Calculated properties

* AgS2 in P2/c, No. 13: r²SCAN cell parameter a 8.124 Å, b 4.146 Å, c-axis lattice parameter 8.763 Å
* Ti2Zr3Hf3N8 in Cm, No. 8, V_{N}^{×} center (next to 2 Ti and 4 Zr), 48-atom host supercell, chemical potentials taken from the elemental phases: PET-MAD-S 1.6 (machine-learned potential) energy of formation 2.9 eV
* Sn6PdBa2(10-10) in P-3m1, No. 164, 11.9 Å slab: PBEsol (remark: doubtful) DOS near E_F (about ±0.2 eV) 0.334 states/eV per atom
* Pd3CoFe2 in P4/mmm, No. 123: BLYP+SOC DOS near E_F (about ±0.2 eV) 0.977 states/eV per atom, highest spin magnetic moment among all atomic sites 2.894 μ_B, maximum on-site orbital magnetic moment (absolute value) 0.123 μ_B
* GaPtLaN in P4/nmm, No. 129, Ga_{Pt}^{×} center, 32-atom host supercell, chemical potentials taken from the elemental phases: HSE06 (remark: doubtful: it includes the strain energy of another functional's geometry) energy of formation 1.3 eV
* CuPdIrTi in F-43m, No. 216: PBEsol+DMFT largest long-lived d-shell local moment in the paramagnetic state 0.085 μ_B, max. instantaneous d moment 1.550 μ_B, quasiparticle mass renormalization 1.075
* Al4Co2Rh in R-3m, No. 166, Al_{i}^{×} center, cell size N_atoms = 28: HISS DOS near E_F (about ±0.4 eV) 0.209 states/eV per atom
* Bi2GaZr3Hf3(10-10) in P-62m, No. 189, 19.7 Å slab: r2SCAN+rVV10+SOC DOS near E_F (about ±0.2 eV) 0.712 states/eV per atom
* W3NbTa2(010) in Cmmm, No. 65, 13.6 Å slab: HSE12 (remark: doubtful: it includes the strain energy of another functional's geometry) E_surf 3.2 J/m^2
* Y2CaSe4 in P2/m, No. 10, Sb_{Se} center (4-fold site), 1/16 substitution: r2SCAN0 theoretical widest DOS gap near the Fermi level E_F 1.588 eV, theoretical energy separation between the highest filled and lowest empty states 1.588 eV, net spin magnetic moment per cell 1 μ_B, highest spin magnetic moment among all atomic sites 0.463 μ_B
* InAl3Ge4O14 in R-3m, No. 166: TM (remark: doubtful) reciprocal of the direction-averaged inverse hole effective mass 1.048 mₑ
* Sb2Te5 in C2/m, No. 12: MACE-MPA-0+D3(BJ) (machine-learned potential) (remark: doubtful: it relaxed to a cell whose proportions differ from the given one's by over 8%) Voigt–Reuss–Hill shear modulus 9.42 GPa, polycrystalline Young's modulus (Hill) 24.81 GPa, ν_VRH 0.317
* Cd2MgHg3Zn2S8 in C2: AM05 (remark: doubtful: it includes the strain energy of another functional's geometry) ΔH_mix relative to CdHg2ZnS4 (C2) and CdMg2ZnS4 (C2) -1.960 meV per atom
* InIr2Hf in I4/mmm, No. 139, Ir_{Hf}^{×} center, cell size N_atoms = 32: PBEsol DOS near E_F (about ±0.4 eV) 0.301 states/eV per atom
* TiTaMo2 in P4mm, neutral Ti-on-Mo antisite (8-fold site), 32-atom cell: HISS DOS near E_F (about ±0.4 eV) 0.837 states/eV per atom
* Al6Co5Fe(010) in Cmmm, No. 65, 18.0 Å slab: PBEsol E_surf 2.6 J/m^2
* Fe3V2Ta(101) in P4/mmm, No. 123, 10.7 Å slab: LDA theoretical E_gap 0.0 eV
* Pd3YMg2 in P4/mmm, No. 123, V_{Y}^{×} center, cell size N_atoms = 24: r2SCAN+D3(BJ) DOS near E_F (about ±0.4 eV) 0.388 states/eV per atom
* CoLaN3 in C2/m, No. 12: HISS theoretical E_gap 1.5 eV
* SnZrScC in P-6m2, No. 187, N_{C} center, 1/8 substitution: HISS DOS near E_F (about ±0.4 eV) 0.274 states/eV per atom
* ZnHg2Cd5S8 in Cm, No. 8, Zn_{Hg}^{×} center (site 2 of 2), 48-atom host supercell, chemical potentials taken from the elemental phases: mBEEF (remark: doubtful: it includes the strain energy of another functional's geometry) energy of formation -1.4 eV
* Sn2Hg2Cu4Te7I in P1, No. 1, intermediate pair configuration: HSE06 (remark: doubtful: it includes the strain energy of another functional's geometry) pairwise interaction energy ΔE_int (positive = repulsive) -0.323 eV
* AgIr2Mg3, slab cut parallel to the (110) plane, thickness ≈ 11 Å, indices referred to the ordered cell, Cu substituted for the outermost Ag: HSE06 theoretical E_gap 0.0 eV
* MgV2O4 in I41/amd, Nb substituting for Mg, 1 in 4: r2SCAN+D3(BJ) (remark: not the ground state) spin polarization ratio near the Fermi energy 98.41 %, net spin magnetic moment per cell 19 μ_B, highest spin magnetic moment among all atomic sites 1.883 μ_B
* Y6ScGaN8 in P2/m, neutral N interstitial, 32-atom cell: SCAN+rVV10 theoretical energy separation between the highest filled and lowest empty states 0.000 eV
* Pt2MnTa in P4/mmm, No. 123, Nb_{Ta} center, 1/8 substitution: PBEsol+DMFT largest long-lived d-shell local moment in the paramagnetic state 2.135 μ_B, max. instantaneous d moment 2.776 μ_B
* MnZn2AgS4 in I-42m, No. 121: PBEsol+DMFT largest long-lived d-shell local moment in the paramagnetic state 4.045 μ_B, max. instantaneous d moment 4.160 μ_B
* ZnLaPO(101) in P4/nmm, No. 129, 3.6 Å slab: PBEsol valence band maximum below the vacuum level 4.0 eV
* Cu5Sb, (010) film, about 8 Å thick, with As for the outermost Sb: HISS theoretical E_gap 0.0 eV
* Al3InB2P6 in P1, No. 1, V_{Al}^{×} center (site 2 of 3), 24-atom host supercell, chemical potentials taken from the elemental phases: AM05 (remark: doubtful: it includes the strain energy of another functional's geometry) energy of formation 2.6 eV
* InCsBr3 in P-1, No. 2: PET-OMAD-S (machine-learned potential) average volume per atom 42 Å³ per atom
* MgMoO4 in P4/nbm: WC CBM effective mass 1.28 mₑ